Calculated properties

r2SCAN meta-GGA predicts that a Ga atom (bonded to 4 O; 2.25 Å from the defect) at interstitial H (charge -1; as a hydroxyl; nearest metals Ga at 2.2 Å, Ga at 2.5 Å, Ga at 2.7 Å, Zn at 2.8 Å and In at 3.0 Å) in a-InGaZnO$_{4}$ (remark: not checked against measurements; a learned potential made the glass; metals trap two of the electrons, and in HSE06 such forms are almost never as stable as charge +1; includes a lasting rearrangement of the glass; without the cell's charged background, about 0.2 eV higher per unit of positive charge; with the core hole its sign may differ) has an initial-state Ga 1s binding-energy shift (relative to its element's mean in the defect-free film) of -0.27 eV and an initial-state Ga 1s binding-energy shift (relative to the same atom without the defect) of -0.48 eV.